Simulation summary

- InGa2P2Sb (space group Cm): DFT (r2SCAN) electron effective mass 0.08 m_0
- Cs₄SeS₅ (space group Cm): DFT (r2SCAN) electron effective mass 0.66 m_0
- Mg₂CuInS₄ (space group I-42m): DFT (PBEsol) electron effective mass 0.18 m_0
- ZrRuTe (space group F-43m): SCAN electron effective mass 0.28 m_0